Simulation summary

Ta(110) (clean surface), surface Ta atom (bonded to 10 Ta, and to Si of the adsorbate; 0.1 Å above the adsorbate-free surface's top heavy atom) beside reacted SiCl4 (split into ClSi (on Ta) and 3 × Cl (on Ta)), at a coverage of 0.81/nm²; r2SCAN ΔSCF on r2SCAN+rVV10 geometries (remark: its lab check passed, but had no case like this; other products may be lower); BE(Ta 4f7/2) relative to the Fermi edge with single-line experimental calibration 22.08 eV; Ta 4f7/2 binding energy shift relative to the substrate peak 0.51 eV; initial-state term of ΔE<sub>B</sub>(Ta 4f7/2) relative to the substrate line 0.62 eV; relaxation contribution to the Ta 4f7/2 chemical shift with respect to the substrate peak -0.11 eV
bare θ-TaN(0001), ending in Ta, surface Ta atom (bonded to H and 3 N, and to C of the adsorbate; level with the adsorbate-free surface's top heavy atom; one of 2 alike) beside reacted EtSH (split into C2H5 (on Ta), S (on Ta) and H (on Ta)), at a coverage of 1.12/nm²; r2SCAN ΔSCF on r2SCAN+rVV10 geometries (remark: its lab check passed, but had no case like this; the surface is metastable, as it has a lower form; its calibration, in a metal, may not carry over; other products may be lower); BE(Ta 4f7/2) relative to the Fermi edge with single-line experimental calibration 22.60 eV